Relaxed structures from a DFT study of Nb on Hf's site next to Sr on Hf's site in HfO2 (P21/c)

They can include metastable forms and reference structures, such as a clean host or a free molecule. Learned potentials proposed many of the starting structures, and made any amorphous part.

A periodic cell (Hf46NbO96Sr, charge -1), relaxed in HSE06:
144
Lattice="-4.2463 10.3485 -5.2284 4.2463 10.3485 5.2284 11.134 -5.1742 -5.2284" pbc="T T T"
Sr 7.8 7.635 -8.979
O 6.12 6.339 -7.81
O 6.726 3.887 -7.726
O 6.536 9.23 -7.665
O 8.521 1.705 -7.034
O 3.36 6.908 -7.031
Hf 5.119 2.817 -6.765
O 8.697 6.915 -6.801
Hf 0.02 7.959 -6.768
Hf 5.108 7.972 -6.753
Hf 7.317 0.218 -6.319
Hf 2.219 5.386 -6.316
Hf 7.312 5.387 -6.289
Hf 2.213 10.562 -6.307
Hf 7.293 10.596 -6.325
O -1.143 9.443 -6.095
O 9.067 9.449 -6.051
O 8.94 -0.926 -6.025
O 3.937 4.305 -6.016
O 9.055 4.31 -6.04
O 3.92 9.477 -6.015
O 10.798 -3.939 -5.472
O 10.917 6.546 -5.364
O 5.763 11.687 -5.354
O 5.749 1.353 -5.335
O 10.897 1.39 -5.339
O 0.645 6.491 -5.339
O 5.757 6.528 -5.283
O 0.644 11.683 -5.332
O 10.893 11.652 -5.343
O 6.252 3.866 -5.118
O 1.153 8.995 -5.127
O 6.249 9.026 -5.091
O -2.151 11.005 -4.467
O 8.055 0.889 -4.432
O 2.955 6.046 -4.42
O 8.046 6.016 -4.379
O 2.955 11.229 -4.426
O 8.088 11.223 -4.436
Hf 9.759 -0.2 -4.155
Hf -0.449 10.114 -4.166
Hf 4.669 4.97 -4.126
Hf 9.786 4.964 -4.145
Hf 4.665 10.133 -4.14
Hf 9.8 10.143 -4.132
Hf 9.834 15.337 -4.138
Hf 6.884 2.381 -3.694
Hf 12.024 2.383 -3.713
Hf 1.774 7.543 -3.69
Hf 12.023 7.538 -3.706
Hf 6.886 7.553 -3.686
Hf 1.762 12.728 -3.675
Hf 6.918 12.732 -3.703
Hf 12.038 12.712 -3.7
O 8.605 -1.731 -3.428
O 3.492 3.469 -3.394
O 8.609 3.467 -3.421
O -1.59 8.557 -3.441
O 3.493 8.635 -3.407
O 8.611 8.636 -3.428
O 3.512 13.798 -3.425
O 8.628 13.823 -3.407
O -1.361 13.828 -3.239
O 5.321 1.258 -2.721
O 10.441 1.323 -2.749
O 0.208 6.416 -2.721
O 5.32 6.427 -2.701
O 10.435 6.438 -2.75
O 0.198 11.611 -2.702
O 5.35 11.605 -2.743
O 10.443 11.601 -2.731
O 5.329 16.763 -2.742
O 5.814 -1.251 -2.514
O 0.692 3.907 -2.544
O 5.802 3.92 -2.493
O 10.927 3.935 -2.508
O 0.693 9.084 -2.493
O 5.799 9.094 -2.489
O 10.918 9.099 -2.522
O 5.822 14.265 -2.507
O 0.823 14.251 -2.427
O 2.51 1.714 -1.806
O 7.64 1.716 -1.819
O 12.771 1.692 -1.828
O 2.526 6.884 -1.805
O 7.632 6.908 -1.793
O 12.744 6.874 -1.838
O 2.553 12.034 -1.825
O 7.65 12.07 -1.817
O 2.535 17.226 -1.82
Hf -0.91 2.799 -1.539
Hf 4.221 2.8 -1.513
Hf 9.357 2.811 -1.541
Hf -0.897 7.985 -1.532
Hf 4.227 7.983 -1.519
Hf 9.36 7.977 -1.535
Hf 4.249 13.145 -1.539
Nb -0.939 13.183 -1.489
Hf 1.347 0.192 -1.076
Hf 1.306 5.379 -1.087
Hf 6.463 5.394 -1.083
Hf 11.594 5.382 -1.085
Hf 1.331 10.572 -1.096
Hf 6.466 10.567 -1.093
Hf 1.363 15.736 -1.084
O 8.179 4.314 -0.814
O 13.269 4.253 -0.785
O 3.049 9.472 -0.794
O 8.185 9.49 -0.818
O 3.081 14.64 -0.792
O 3.015 4.258 -0.741
O 0.094 3.996 -0.053
O 4.896 6.52 -0.104
O 10.016 6.504 -0.127
O 4.897 11.676 -0.134
O 10.485 3.838 0.109
O 5.369 3.855 0.12
O 5.373 9.024 0.119
O 10.471 9.017 0.106
O 0.239 9.054 0.116
O 0.187 14.167 0.086
O 5.387 14.181 0.099
O 0.228 19.323 0.108
O 2.065 6.017 0.82
O 7.197 6.036 0.806
O 12.327 6.039 0.802
O 2.078 11.228 0.793
O 7.205 11.218 0.799
O 2.071 16.361 0.814
Hf 3.838 4.998 1.094
Hf 8.921 4.954 1.081
Hf 3.797 10.136 1.087
Hf 8.921 10.136 1.085
Hf 3.81 15.295 1.085
Hf 11.148 7.543 1.516
Hf 6.033 7.558 1.534
Hf 6.019 12.718 1.523
O 2.611 8.639 1.819
O 7.759 8.613 1.783
O 2.596 13.813 1.807
O 4.46 6.427 2.51
O 4.458 11.609 2.453
O 4.923 9.075 2.727
Hf 3.346 7.971 3.711

A periodic cell (Hf46NbO96Sr, charge -2, net moment 1 μB), relaxed in HSE06:
144
Lattice="-4.2463 10.3485 -5.2284 4.2463 10.3485 5.2284 11.134 -5.1742 -5.2284" pbc="T T T"
Nb 7.774 7.523 -8.931
O 6.006 6.393 -7.961
O 6.686 3.906 -7.737
O 6.659 9.119 -7.742
O 8.19 6.931 -7.138
O 8.519 1.709 -7.041
O 3.356 6.918 -7.017
Hf 5.104 2.794 -6.761
Hf -0.028 7.963 -6.758
Hf 5.128 7.966 -6.778
Hf 7.335 0.211 -6.313
Hf 2.213 5.397 -6.308
Hf 7.283 5.363 -6.326
Hf 2.22 10.562 -6.314
Hf 7.336 10.586 -6.294
O 9.073 4.348 -6.062
O 9.041 -0.89 -6.019
O 3.94 4.322 -6.039
O -1.193 9.471 -6.044
O 3.932 9.472 -6.031
O 9.035 9.691 -5.984
O 0.648 11.674 -5.371
O 10.913 -3.828 -5.325
O 5.759 1.323 -5.346
O 10.882 1.309 -5.347
O 0.646 6.512 -5.337
O 5.751 6.498 -5.321
O 5.736 11.704 -5.333
O 10.903 11.718 -5.331
O 11.036 6.356 -5.179
O 6.23 3.825 -5.122
O 1.123 9.014 -5.109
O 6.243 9.015 -5.118
O 8.1 6.069 -4.463
O 8.08 0.869 -4.43
O 2.946 6.03 -4.407
O -2.165 11.214 -4.426
O 2.972 11.223 -4.443
O 8.03 11.253 -4.355
Hf 4.674 10.135 -4.152
Hf 9.786 10.152 -4.153
Hf 9.812 -0.23 -4.14
Hf 4.669 4.957 -4.141
Hf 9.823 4.975 -4.145
Hf -0.434 10.119 -4.144
Hf 9.784 15.313 -4.141
Hf 6.904 2.363 -3.709
Hf 12.031 2.367 -3.703
Hf 1.771 7.547 -3.687
Hf 6.907 7.545 -3.71
Hf 12.044 7.55 -3.69
Hf 1.777 12.729 -3.704
Hf 6.872 12.74 -3.688
Hf 12.034 12.721 -3.709
O -1.713 13.814 -3.662
O 8.584 -1.697 -3.409
O 3.51 3.428 -3.448
O 8.611 3.456 -3.433
O -1.628 8.635 -3.411
O 3.495 8.634 -3.415
O 8.623 8.629 -3.423
O 3.54 13.779 -3.433
O 8.604 13.816 -3.408
O 0.364 11.461 -2.792
O 5.334 1.252 -2.74
O 10.441 1.276 -2.743
O 0.206 6.411 -2.72
O 5.327 6.427 -2.728
O 10.439 6.445 -2.687
O 5.325 11.598 -2.716
O 10.453 11.617 -2.723
O 5.311 16.775 -2.724
O 0.82 14.359 -2.629
O 5.783 -1.256 -2.49
O 0.703 3.91 -2.498
O 5.815 3.922 -2.527
O 10.921 3.942 -2.507
O 0.692 9.024 -2.475
O 5.811 9.09 -2.502
O 10.92 9.086 -2.453
O 5.811 14.283 -2.488
O 2.522 1.723 -1.805
O 7.639 1.717 -1.821
O 12.725 1.788 -1.792
O 2.521 6.899 -1.813
O 7.636 6.886 -1.824
O 12.782 6.885 -1.807
O 2.539 12.076 -1.801
O 7.619 12.09 -1.776
O 2.506 17.221 -1.82
Hf -0.88 2.812 -1.516
Hf 4.244 2.802 -1.538
Hf 9.36 2.806 -1.543
Hf -0.892 7.972 -1.517
Hf 4.246 7.966 -1.528
Hf 9.36 7.977 -1.523
Sr -0.913 13.064 -1.504
Hf 4.235 13.154 -1.52
Hf 1.34 0.218 -1.075
Hf 1.344 5.386 -1.084
Hf 6.453 5.382 -1.094
Hf 11.576 5.402 -1.084
Hf 1.374 10.549 -1.075
Hf 6.458 10.561 -1.084
Hf 1.302 15.706 -1.092
O 3.105 4.363 -0.888
O 8.18 4.308 -0.815
O 13.302 4.327 -0.809
O 3.08 9.463 -0.792
O 8.178 9.485 -0.805
O 3.062 14.658 -0.803
O 4.898 6.505 -0.114
O 9.994 6.514 -0.102
O 4.91 11.684 -0.108
O 0.233 3.849 0.092
O 5.381 3.822 0.054
O 10.489 3.855 0.109
O 0.238 8.967 0.111
O 5.385 9.009 0.114
O 10.479 9.017 0.134
O 5.371 14.193 0.121
O 0.239 19.383 0.115
O 0.333 14.284 0.243
O 7.198 6.037 0.795
O 12.295 6.048 0.799
O 2.084 6.078 0.786
O 7.193 11.201 0.819
O 2.193 11.278 0.796
O 2.111 16.434 0.791
Hf 3.79 4.92 1.075
Hf 8.915 4.961 1.084
Hf 3.818 10.134 1.099
Hf 8.911 10.126 1.094
Hf 3.79 15.313 1.085
Hf 6.003 7.524 1.536
Hf 11.135 7.55 1.54
Hf 6.022 12.721 1.533
O 7.733 8.615 1.805
O 2.608 8.657 1.813
O 2.635 13.824 1.838
O 4.402 6.454 2.506
O 4.464 11.602 2.521
O 4.936 9.093 2.734
Hf 3.347 7.985 3.701

A periodic cell (Hf46NbO96Sr, charge -3, net moment 2 μB), relaxed in HSE06:
144
Lattice="-4.2463 10.3485 -5.2284 4.2463 10.3485 5.2284 11.134 -5.1742 -5.2284" pbc="T T T"
Hf 7.798 7.518 -8.893
O 6.16 6.446 -7.974
O 6.658 3.855 -7.818
O 6.685 9.084 -7.725
O 8.534 1.66 -7.078
O 8.546 6.943 -7.06
O 3.356 6.887 -7.042
Hf 5.127 2.823 -6.762
Hf -0.016 7.97 -6.764
Hf 5.114 7.956 -6.751
Hf 7.347 0.219 -6.322
O 8.983 4.249 -6.258
Hf 2.205 5.385 -6.3
Nb 7.26 5.393 -6.315
Hf 2.193 10.54 -6.311
Hf 7.344 10.568 -6.323
O -1.17 9.502 -6.071
O 9.055 -0.908 -6.021
O 3.887 4.28 -6.014
O 3.919 9.462 -6.02
O 9.07 9.497 -6.023
O 5.753 1.296 -5.363
O 10.918 -3.852 -5.334
O 10.851 1.306 -5.329
O 0.622 6.506 -5.343
O 5.525 6.552 -5.311
O 0.64 11.682 -5.347
O 5.761 11.671 -5.338
O 10.9 11.709 -5.339
O 6.197 3.788 -5.115
O 1.118 8.998 -5.134
O 6.25 9.041 -5.12
O 7.816 6.118 -4.506
O 8.045 0.808 -4.414
O 2.903 6.007 -4.395
O -2.157 11.208 -4.434
O 2.931 11.193 -4.404
O 8.083 11.249 -4.436
Hf 4.691 4.975 -4.161
Hf 9.799 -0.23 -4.136
Sr 9.769 5.046 -4.139
Hf -0.449 10.124 -4.149
Hf 4.662 10.137 -4.147
Hf 9.8 10.143 -4.128
Hf 9.819 15.296 -4.134
Hf 6.892 2.346 -3.684
Hf 11.996 2.406 -3.709
Hf 1.763 7.543 -3.696
Hf 6.854 7.57 -3.71
Hf 12.062 7.563 -3.691
Hf 1.764 12.715 -3.703
Hf 6.89 12.727 -3.699
Hf 12.029 12.73 -3.706
O -1.582 8.562 -3.514
O 8.6 -1.723 -3.414
O 8.581 3.257 -3.359
O 3.494 3.456 -3.41
O 3.495 8.613 -3.426
O 8.62 8.647 -3.405
O -1.627 13.826 -3.448
O 3.485 13.803 -3.425
O 8.566 13.85 -3.396
O 0.206 11.605 -2.758
O 5.293 1.238 -2.722
O 10.46 1.224 -2.717
O 0.216 6.414 -2.728
O 5.309 6.436 -2.692
O 5.318 11.619 -2.734
O 10.433 11.613 -2.733
O 5.302 16.773 -2.718
O 10.588 6.582 -2.568
O 0.69 9.113 -2.557
O 5.8 -1.264 -2.515
O 0.697 3.919 -2.489
O 5.803 3.924 -2.496
O 5.77 9.13 -2.486
O 10.947 9.136 -2.5
O 0.688 14.273 -2.506
O 5.784 14.272 -2.481
O 11.024 3.828 -2.374
O 2.512 1.736 -1.798
O 12.804 1.683 -1.829
O 12.888 6.825 -1.823
O 2.502 6.912 -1.797
O 7.652 6.886 -1.817
O 2.529 12.061 -1.83
O 7.638 12.062 -1.814
O 2.508 17.246 -1.808
O 7.594 1.678 -1.746
Hf -0.865 2.797 -1.509
Hf 4.234 2.814 -1.53
Hf 9.343 2.789 -1.541
Hf -0.911 8.022 -1.533
Hf 4.226 7.983 -1.523
Hf 9.381 7.97 -1.527
Hf 4.223 13.148 -1.529
Hf -0.902 13.16 -1.538
Hf 1.341 0.213 -1.09
Hf 1.314 5.408 -1.072
Hf 6.462 5.398 -1.095
Hf 11.598 5.389 -1.08
Hf 1.329 10.556 -1.088
Hf 6.461 10.575 -1.085
Hf 1.323 15.734 -1.076
O 3.055 4.327 -0.814
O 8.177 4.31 -0.807
O 13.321 4.281 -0.776
O 3.1 9.517 -0.821
O 8.164 9.483 -0.8
O 3.048 14.649 -0.808
O -0.07 11.83 -0.18
O 4.885 6.516 -0.106
O 9.993 6.488 -0.073
O 4.897 11.689 -0.115
O 0.399 8.927 -0.01
O 0.249 3.838 0.126
O 5.359 3.847 0.111
O 5.38 9.014 0.12
O 10.48 8.99 0.106
O 5.347 14.188 0.125
O 0.251 14.267 0.145
O 0.27 19.377 0.087
O 10.472 3.85 0.157
O 7.188 6.042 0.803
O 2.071 6.066 0.796
O 12.336 6.055 0.797
O 2.106 11.218 0.81
O 7.196 11.219 0.814
O 2.077 16.378 0.79
Hf 3.785 4.973 1.078
Hf 8.918 4.959 1.091
Hf 3.8 10.136 1.086
Hf 8.921 10.13 1.072
Hf 3.795 15.318 1.092
Hf 6.016 7.546 1.528
Hf 11.14 7.532 1.53
Hf 6.029 12.734 1.535
O 2.627 8.633 1.806
O 7.74 8.621 1.799
O 2.638 13.819 1.827
O 4.451 6.428 2.5
O 4.477 11.599 2.498
O 4.936 9.091 2.721
Hf 3.35 7.977 3.692

A periodic cell (Hf46NbO96Sr, charge -1), relaxed in DD-r2SCAN (22% exact exchange):
144
Lattice="-4.2408 10.328 -5.2028 4.2408 10.328 5.2028 11.0645 -5.164 -5.2028" pbc="T T T"
Sr 7.735 7.621 -8.939
O 6.058 6.324 -7.771
O 6.674 3.881 -7.693
O 6.485 9.213 -7.631
O 8.44 1.725 -6.979
O 3.308 6.914 -6.977
Hf 5.073 2.808 -6.73
O 8.61 6.924 -6.746
Hf 0 7.943 -6.732
Hf 5.064 7.953 -6.72
Hf 7.257 0.214 -6.288
Hf 2.187 5.372 -6.284
Hf 7.256 5.373 -6.261
Hf 2.18 10.538 -6.275
Hf 7.238 10.57 -6.293
O -1.137 9.456 -6.087
O 8.891 -0.901 -6.016
O 3.911 4.316 -6.003
O 9.007 4.323 -6.031
O 3.894 9.478 -6.001
O 9.021 9.454 -6.045
O 10.721 -3.93 -5.44
O 5.695 1.352 -5.302
O 10.818 1.386 -5.307
O 0.619 6.481 -5.306
O 5.706 6.516 -5.254
O 10.838 6.531 -5.331
O 10.816 11.631 -5.31
O 0.615 11.662 -5.296
O 5.711 11.664 -5.321
O 6.21 3.854 -5.097
O 1.136 8.975 -5.104
O 6.208 9.005 -5.071
O 7.983 0.865 -4.39
O 2.911 6.012 -4.378
O -2.18 10.947 -4.415
O 2.91 11.184 -4.383
O 8.019 11.179 -4.395
O 7.978 5.98 -4.338
Hf 9.7 -0.197 -4.134
Hf 4.634 4.962 -4.105
Hf 9.725 4.955 -4.124
Hf -0.46 10.097 -4.141
Hf 4.63 10.115 -4.119
Hf 9.739 10.125 -4.112
Hf 9.773 15.309 -4.117
Hf 6.836 2.379 -3.675
Hf 11.951 2.38 -3.694
Hf 1.751 7.532 -3.671
Hf 6.84 7.539 -3.669
Hf 11.95 7.526 -3.686
Hf 1.74 12.706 -3.657
Hf 6.869 12.709 -3.684
Hf 11.965 12.689 -3.682
O 8.566 -1.749 -3.429
O 3.478 3.439 -3.394
O 8.569 3.438 -3.423
O -1.574 8.511 -3.446
O 3.479 8.596 -3.407
O 8.573 8.595 -3.431
O 3.497 13.748 -3.427
O 8.587 13.775 -3.407
O -1.338 13.763 -3.249
O 5.278 1.253 -2.7
O 10.374 1.318 -2.729
O 0.192 6.4 -2.701
O 5.278 6.412 -2.683
O 10.368 6.421 -2.729
O 0.181 11.585 -2.678
O 5.306 11.579 -2.722
O 10.375 11.576 -2.711
O 5.286 16.728 -2.721
O 5.784 -1.246 -2.505
O 0.686 3.902 -2.535
O 5.77 3.914 -2.484
O 10.87 3.927 -2.501
O 0.686 9.069 -2.485
O 5.769 9.078 -2.482
O 10.861 9.082 -2.514
O 5.79 14.24 -2.499
O 0.818 14.233 -2.421
O 2.473 1.734 -1.771
O 7.58 1.734 -1.789
O 12.687 1.71 -1.799
O 2.491 6.893 -1.774
O 7.573 6.916 -1.765
O 12.659 6.881 -1.809
O 2.517 12.034 -1.794
O 7.589 12.066 -1.789
O 2.499 17.218 -1.788
Hf -0.911 2.79 -1.531
Hf 4.196 2.79 -1.503
Hf 9.306 2.801 -1.531
Hf -0.897 7.964 -1.524
Hf 4.204 7.963 -1.511
Hf 9.309 7.957 -1.525
Nb -0.935 13.149 -1.482
Hf 4.223 13.116 -1.529
Hf 1.334 0.187 -1.07
Hf 1.295 5.364 -1.081
Hf 6.425 5.38 -1.078
Hf 11.53 5.367 -1.079
Hf 1.32 10.545 -1.088
Hf 6.428 10.542 -1.087
Hf 1.351 15.704 -1.076
O 3.013 4.273 -0.755
O 8.15 4.327 -0.828
O 13.212 4.263 -0.8
O 3.047 9.475 -0.809
O 8.157 9.492 -0.832
O 3.078 14.636 -0.807
O 0.095 3.985 -0.056
O 4.864 6.508 -0.097
O 9.957 6.492 -0.119
O 4.865 11.655 -0.127
O 5.35 3.844 0.115
O 10.438 3.827 0.104
O 0.243 9.03 0.111
O 5.352 9.003 0.114
O 10.425 8.996 0.102
O 0.193 14.136 0.081
O 5.365 14.15 0.096
O 0.23 19.28 0.101
O 2.039 5.978 0.841
O 7.147 6.002 0.823
O 12.251 6.005 0.817
O 2.053 11.182 0.81
O 7.155 11.173 0.817
O 2.044 16.303 0.833
Hf 8.88 4.947 1.077
Hf 3.822 4.988 1.094
Hf 3.782 10.119 1.083
Hf 8.88 10.118 1.083
Hf 3.795 15.268 1.082
Hf 6.005 7.546 1.526
Hf 11.095 7.531 1.51
Hf 5.991 12.695 1.517
O 2.618 8.598 1.789
O 7.741 8.573 1.756
O 2.603 13.761 1.778
O 4.436 11.584 2.449
O 4.438 6.414 2.504
O 4.912 9.061 2.71
Hf 3.34 7.951 3.693

A periodic cell (Hf46NbO96Sr, charge -2, net moment 1 μB), relaxed in DD-r2SCAN (22% exact exchange):
144
Lattice="-4.2408 10.328 -5.2028 4.2408 10.328 5.2028 11.0645 -5.164 -5.2028" pbc="T T T"
Nb 7.709 7.512 -8.885
O 5.947 6.371 -7.917
O 6.637 3.899 -7.705
O 6.608 9.109 -7.71
O 8.102 6.951 -7.076
O 8.443 1.73 -6.985
O 3.307 6.926 -6.964
Hf 5.061 2.785 -6.727
Hf -0.043 7.945 -6.724
Hf 5.087 7.947 -6.743
Hf 7.28 0.208 -6.282
Hf 2.185 5.383 -6.278
Hf 7.229 5.351 -6.296
Hf 2.191 10.539 -6.284
Hf 7.282 10.562 -6.266
O 9.028 4.366 -6.055
O 8.996 -0.864 -6.01
O 3.919 4.334 -6.028
O -1.187 9.473 -6.034
O 3.912 9.475 -6.021
O 8.998 9.707 -5.981
O 10.839 -3.819 -5.295
O 5.71 1.324 -5.314
O 10.809 1.311 -5.315
O 0.623 6.501 -5.306
O 5.7 6.488 -5.289
O 0.626 11.654 -5.339
O 5.689 11.683 -5.303
O 10.832 11.699 -5.297
O 6.192 3.817 -5.102
O 10.965 6.347 -5.149
O 1.112 8.994 -5.09
O 6.207 8.995 -5.1
O 8.012 0.846 -4.388
O 2.906 5.995 -4.366
O 8.033 6.034 -4.422
O -2.179 11.167 -4.384
O 2.934 11.181 -4.404
O 7.96 11.199 -4.31
Hf 9.753 -0.223 -4.12
Hf 4.636 4.95 -4.119
Hf 9.764 4.968 -4.124
Hf -0.44 10.101 -4.123
Hf 4.643 10.118 -4.131
Hf 9.729 10.136 -4.133
Hf 9.725 15.284 -4.122
Hf 6.858 2.363 -3.691
Hf 11.961 2.367 -3.685
Hf 1.753 7.535 -3.67
Hf 6.862 7.534 -3.693
Hf 11.975 7.539 -3.672
Hf 1.757 12.706 -3.685
Hf 6.828 12.716 -3.672
Hf 11.964 12.7 -3.691
O -1.691 13.763 -3.666
O 8.549 -1.716 -3.412
O 3.5 3.4 -3.449
O 8.575 3.428 -3.437
O -1.613 8.596 -3.413
O 3.486 8.595 -3.418
O 8.589 8.588 -3.431
O 3.527 13.733 -3.434
O 8.569 13.764 -3.412
O 0.352 11.436 -2.774
O 5.294 1.248 -2.72
O 10.377 1.274 -2.724
O 0.192 6.398 -2.7
O 5.289 6.412 -2.709
O 10.375 6.43 -2.67
O 5.286 11.573 -2.698
O 10.389 11.59 -2.705
O 5.273 16.74 -2.705
O 0.815 14.333 -2.617
O 5.757 -1.25 -2.484
O 0.7 3.906 -2.49
O 5.787 3.916 -2.518
O 10.868 3.937 -2.501
O 0.69 9.009 -2.468
O 5.784 9.074 -2.496
O 5.783 14.257 -2.482
O 10.866 9.071 -2.448
O 2.491 1.742 -1.776
O 7.584 1.735 -1.794
O 12.64 1.813 -1.762
O 2.49 6.908 -1.785
O 7.58 6.895 -1.797
O 12.699 6.895 -1.777
O 2.507 12.073 -1.773
O 2.477 17.208 -1.793
O 7.562 12.089 -1.748
Hf -0.877 2.804 -1.508
Hf 4.22 2.794 -1.528
Hf 9.313 2.798 -1.535
Hf 4.224 7.948 -1.52
Hf -0.889 7.954 -1.509
Hf 9.312 7.958 -1.516
Sr -0.914 13.036 -1.493
Hf 4.213 13.126 -1.512
Hf 1.331 0.214 -1.069
Hf 1.336 5.372 -1.078
Hf 6.419 5.369 -1.089
Hf 11.515 5.389 -1.08
Hf 1.363 10.525 -1.07
Hf 6.423 10.537 -1.081
Hf 1.293 15.673 -1.085
O 3.104 4.377 -0.902
O 8.154 4.321 -0.83
O 13.251 4.342 -0.827
O 3.082 9.467 -0.808
O 8.153 9.489 -0.822
O 3.062 14.65 -0.816
O 4.869 6.495 -0.108
O 9.94 6.505 -0.097
O 4.881 11.664 -0.102
O 0.237 3.84 0.088
O 5.363 3.813 0.051
O 10.446 3.844 0.103
O 0.245 8.95 0.105
O 5.369 8.988 0.108
O 10.436 8.998 0.127
O 5.353 14.163 0.114
O 0.246 19.342 0.108
O 0.34 14.254 0.237
O 2.063 6.044 0.803
O 7.153 6.006 0.808
O 12.222 6.013 0.814
O 2.172 11.233 0.814
O 7.146 11.157 0.834
O 2.091 16.382 0.808
Hf 3.78 4.916 1.072
Hf 8.878 4.954 1.079
Hf 3.808 10.117 1.094
Hf 8.874 10.11 1.089
Hf 3.778 15.286 1.081
Hf 5.979 7.514 1.529
Hf 11.085 7.539 1.532
Hf 5.997 12.7 1.524
O 2.619 8.617 1.785
O 7.718 8.577 1.778
O 2.644 13.775 1.811
O 4.384 6.44 2.5
O 4.446 11.578 2.514
O 4.928 9.077 2.716
Hf 3.343 7.965 3.684

A periodic cell (Hf46NbO96Sr, charge -3, net moment 2 μB), relaxed in DD-r2SCAN (22% exact exchange):
144
Lattice="-4.2408 10.328 -5.2028 4.2408 10.328 5.2028 11.0645 -5.164 -5.2028" pbc="T T T"
Hf 7.735 7.508 -8.849
O 6.105 6.432 -7.932
O 6.607 3.849 -7.78
O 6.637 9.068 -7.693
O 8.461 1.677 -7.023
O 3.305 6.897 -6.989
O 8.473 6.955 -7.003
Hf 5.083 2.809 -6.728
Hf 5.069 7.941 -6.72
Hf -0.031 7.952 -6.728
Hf 7.293 0.213 -6.29
Hf 2.177 5.371 -6.27
Nb 7.208 5.38 -6.279
Hf 2.164 10.519 -6.281
Hf 7.291 10.543 -6.291
O 8.953 4.261 -6.25
O -1.164 9.506 -6.06
O 9.012 -0.884 -6.01
O 3.868 4.292 -6.005
O 3.898 9.469 -6.012
O 9.027 9.5 -6.013
O 10.847 -3.842 -5.304
O 5.705 1.293 -5.331
O 10.781 1.304 -5.297
O 0.601 6.496 -5.312
O 5.478 6.548 -5.282
O 0.616 11.661 -5.315
O 5.713 11.651 -5.307
O 10.827 11.688 -5.306
O 6.154 3.771 -5.094
O 1.106 8.978 -5.114
O 6.212 9.021 -5.1
O 7.976 0.779 -4.371
O 2.866 5.974 -4.356
O 7.736 6.065 -4.44
O 2.89 11.147 -4.363
O -2.172 11.165 -4.393
O 8.017 11.203 -4.394
Hf 9.742 -0.226 -4.115
Hf 4.66 4.968 -4.139
Sr 9.713 5.035 -4.116
Hf -0.456 10.107 -4.126
Hf 4.63 10.12 -4.126
Hf 9.745 10.124 -4.109
Hf 9.762 15.269 -4.113
Hf 6.848 2.345 -3.668
Hf 11.929 2.402 -3.69
Hf 1.746 7.53 -3.68
Hf 6.809 7.557 -3.691
Hf 11.992 7.551 -3.673
Hf 1.746 12.693 -3.686
Hf 6.845 12.705 -3.682
Hf 11.963 12.707 -3.687
O -1.565 8.521 -3.518
O -1.609 13.776 -3.451
O 8.564 -1.741 -3.418
O 8.555 3.215 -3.369
O 3.484 3.429 -3.412
O 3.485 8.576 -3.428
O 8.585 8.605 -3.41
O 3.478 13.752 -3.431
O 8.531 13.799 -3.399
O 5.255 1.233 -2.704
O 10.399 1.218 -2.696
O 0.204 6.399 -2.709
O 5.268 6.421 -2.673
O 0.194 11.58 -2.738
O 5.279 11.593 -2.715
O 10.371 11.586 -2.714
O 5.264 16.737 -2.7
O 10.525 6.567 -2.551
O 5.772 -1.259 -2.508
O 0.697 3.914 -2.482
O 5.777 3.918 -2.49
O 0.69 9.096 -2.549
O 5.742 9.113 -2.479
O 10.895 9.118 -2.493
O 0.688 14.247 -2.499
O 5.758 14.245 -2.475
O 10.972 3.822 -2.368
O 12.726 1.698 -1.8
O 2.482 1.755 -1.77
O 12.808 6.833 -1.794
O 2.473 6.918 -1.771
O 7.589 6.902 -1.781
O 2.5 12.059 -1.803
O 7.58 12.058 -1.786
O 2.478 17.235 -1.779
O 7.532 1.708 -1.712
Hf -0.859 2.788 -1.501
Hf 4.213 2.805 -1.522
Hf 9.297 2.78 -1.534
Hf -0.901 8 -1.525
Hf 4.204 7.964 -1.515
Hf 9.331 7.951 -1.519
Hf -0.895 13.132 -1.529
Hf 4.203 13.118 -1.522
Hf 1.333 0.21 -1.085
Hf 1.308 5.393 -1.067
Hf 6.427 5.385 -1.09
Hf 11.539 5.375 -1.075
Hf 1.32 10.532 -1.083
Hf 6.425 10.549 -1.08
Hf 1.315 15.701 -1.071
O 3.056 4.339 -0.828
O 8.154 4.328 -0.829
O 13.271 4.293 -0.791
O 3.098 9.519 -0.835
O 8.139 9.488 -0.816
O 3.05 14.644 -0.825
O -0.072 11.808 -0.174
O 4.857 6.505 -0.1
O 9.94 6.479 -0.069
O 4.868 11.668 -0.108
O 0.409 8.905 -0.012
O 0.258 3.828 0.122
O 5.343 3.837 0.104
O 10.429 3.84 0.149
O 5.362 8.994 0.115
O 10.437 8.969 0.099
O 0.259 14.236 0.138
O 5.331 14.158 0.118
O 0.277 19.336 0.084
O 2.054 6.033 0.81
O 7.141 6.006 0.82
O 12.265 6.021 0.813
O 2.085 11.174 0.825
O 7.15 11.175 0.829
O 2.057 16.323 0.806
Hf 3.775 4.965 1.074
Hf 8.88 4.952 1.085
Hf 3.788 10.119 1.081
Hf 8.884 10.113 1.068
Hf 3.784 15.291 1.087
Hf 5.993 7.534 1.52
Hf 11.09 7.52 1.522
Hf 6.005 12.712 1.526
O 2.637 8.594 1.78
O 7.725 8.582 1.771
O 2.65 13.769 1.797
O 4.434 6.413 2.494
O 4.459 11.574 2.491
O 4.929 9.076 2.703
Hf 3.349 7.958 3.676
